Task: estimate the r2SCAN+SOC result for Ge substituting for Mg in MgC2 in P42/mnm (1 in 16).
Answer: substitution energy 4.62 eV